Compound & Symmetry & System & Functional & Remark & Result \\
\hline
Ag$_{4}$CuIn$_{3}$ & P3m1 & - & optB88-vdW & doubtful: it includes the strain energy of another functional's geometry & formation energy 0.11 eV/atom \\
In2Al5As6Bi & R3m & - & MACE-MPA-0 (machine-learned potential) & - & isotropic shear modulus μ (Hill approximation) 20.80 GPa; Young's modulus (Voigt–Reuss–Hill average) 56.11 GPa; elastic modulus C$_{11}$ 95.84 GPa; elastic modulus C$_{12}$ 45.35 GPa; elastic modulus C$_{13}$ 43.13 GPa; elastic modulus C$_{33}$ 101.9 GPa \\
BaCaN4 & C2 & +4.5% shear strain between [001] and [010] & DFT-HSE06 & - & electronic DOS in a window of about ±0.2 eV centered on the Fermi energy 0.321 states/eV per atom \\
In$_{4}$Al$_{2}$NAs$_{5}$ & P3m1 & -1% equibiaxial strain in (0001) & PET-OMat-S (machine-learned potential) & - & average volume per atom 24.7 A^3/atom \\